DFT results

DFT-HSE06 gives Hg2CdTe2S (Imm2) a calculated band gap of 0.34 eV.